DFT results

PbZn4Se5 (I4/mmm) was studied in r²SCAN, where its average volume per atom equals 21.2 Å³ per atom.